When Al<sub>2</sub>SiS (I-42d, no. 122) is calculated with DFT (r2SCAN), the G is 39 GPa and the modulus of elasticity in tension is 99 GPa.

We ran r2SCAN+rVV10 on LiUF5 (I41/a) and found that its G is 46 GPa and its modulus of elasticity in tension is 117 GPa.

When Zr2Sb (I4/mmm) is calculated with r2SCAN+rVV10, the G is 37 GPa and the modulus of elasticity in tension is 100 GPa.

When Ti<sub>3</sub>AlCa<sub>4</sub>Si<sub>4</sub>O<sub>19</sub>F (P-1, no. 2) is calculated with DFT (r2SCAN), the G is 77 GPa and the modulus of elasticity in tension is 194 GPa.

We ran r2SCAN+rVV10 on CrHg<sub>7</sub>Ag<sub>8</sub>Sb<sub>8</sub>Se<sub>16</sub> (P1, no. 1) and found that its G is 7 GPa and its modulus of elasticity in tension is 19 GPa.

When NaKO (P4/nmm, no. 129) is calculated with r2SCAN+rVV10, the G is 21 GPa and the modulus of elasticity in tension is 53 GPa.

When Ti<sub>2</sub>MnO<sub>4</sub> (Pnnm, no. 58) is calculated with DFT (r2SCAN), the G is 56 GPa and the modulus of elasticity in tension is 151 GPa.

We ran DFT (r2SCAN) on Ni15Ti4O24 (P-3m1) and found that its G is 78 GPa and its modulus of elasticity in tension is 208 GPa.

We ran DFT (r2SCAN) on AuCdCsS<sub>2</sub> (Cmme, no. 67) and found that its G is 8 GPa and its modulus of elasticity in tension is 21 GPa.

We ran DFT (r2SCAN) on Zn<sub>2</sub>Ag<sub>2</sub>Ca<sub>3</sub>P<sub>4</sub> (P-3m1, no. 164) and found that its G is 41 GPa and its modulus of elasticity in tension is 103 GPa.

When Cu<sub>2</sub>GeTeSe<sub>2</sub> (Imm2, no. 44) is calculated with DFT (r2SCAN), the G is 29 GPa and the modulus of elasticity in tension is 75 GPa.

When Ru<sub>2</sub>Y<sub>3</sub>La<sub>2</sub> (C2/c, no. 15) is calculated with DFT (r2SCAN), the G is 25 GPa and the modulus of elasticity in tension is 64 GPa.

We ran DFT (r2SCAN) on Ga<sub>2</sub>Mg<sub>4</sub>Lu (Cmmm, no. 65) and found that its G is 31 GPa and its modulus of elasticity in tension is 78 GPa.

When BaYCuS3 (Cmcm) is calculated with DFT (r2SCAN), the G is 31 GPa and the modulus of elasticity in tension is 79 GPa.

We ran r2SCAN+rVV10 on ScRhSi2 (Pnma) and found that its G is 97 GPa and its modulus of elasticity in tension is 240 GPa.

We ran r2SCAN+rVV10 on rock-salt LaS (Fm-3m) and found that its G is 43 GPa and its modulus of elasticity in tension is 110 GPa.

We ran DFT (r2SCAN) on Ca4Co3O10 (P21/c) and found that its G is 60 GPa and its modulus of elasticity in tension is 155 GPa.

We ran r2SCAN+U on Ir<sub>8</sub>GaCu<sub>8</sub>Sr<sub>15</sub>O<sub>48</sub> (P1, no. 1) and found that its G is 48 GPa and its modulus of elasticity in tension is 127 GPa.

We ran DFT (r2SCAN) on Sc<sub>2</sub>Sr<sub>2</sub>O<sub>5</sub> (Pbam, no. 55) and found that its G is 45 GPa and its modulus of elasticity in tension is 118 GPa.

When LaSnH (Cmcm) is calculated with DFT (r2SCAN), the G is 40 GPa and the modulus of elasticity in tension is 100 GPa.

When NiMg<sub>4</sub> (P4/nbm, no. 125) is calculated with DFT (r2SCAN), the G is 14 GPa and the modulus of elasticity in tension is 39 GPa.

We ran DFT (r2SCAN) on SiSe (silicon monoselenide) (Cmc2<sub>1</sub>, no. 36) and found that its G is 16 GPa and its modulus of elasticity in tension is 38 GPa.

We ran DFT (r2SCAN) on MoNa<sub>3</sub>N<sub>3</sub> (Cc, no. 9) and found that its G is 30 GPa and its modulus of elasticity in tension is 76 GPa.

When Sc<sub>2</sub>BiO<sub>2</sub> (I4/mmm, no. 139) is calculated with DFT-PBEsol, the G is 38 GPa and the modulus of elasticity in tension is 99 GPa.

When Sr<sub>3</sub>TeO<sub>6</sub> (strontium orthotellurate) (P2<sub>1</sub>/c, no. 14) is calculated with DFT (r2SCAN), the G is 54 GPa and the modulus of elasticity in tension is 140 GPa.

When MoTaB (Cmcm, no. 63) is calculated with DFT (r2SCAN), the G is 178 GPa and the modulus of elasticity in tension is 443 GPa.

We ran DFT (r2SCAN) on Sr3Au4Al4 (Immm) and found that its G is 30 GPa and its modulus of elasticity in tension is 79 GPa.

When CdRh2O4 (Fd-3m) is calculated with DFT-PBEsol, the G is 42 GPa and the modulus of elasticity in tension is 117 GPa.

When Zr<sub>3</sub>Y<sub>2</sub>Ge<sub>4</sub> (P2<sub>1</sub>/c, no. 14) is calculated with r2SCAN+rVV10, the G is 71 GPa and the modulus of elasticity in tension is 175 GPa.

When CdInPS (R3m) is calculated with DFT (r2SCAN), the G is 26 GPa and the modulus of elasticity in tension is 68 GPa.

We ran DFT (r2SCAN) on NbTaO<sub>4</sub> (C2/m, no. 12) and found that its G is 64 GPa and its modulus of elasticity in tension is 172 GPa.

When Ir2ZnAl (P4/mmm) is calculated with DFT (r2SCAN), the G is 124 GPa and the modulus of elasticity in tension is 318 GPa.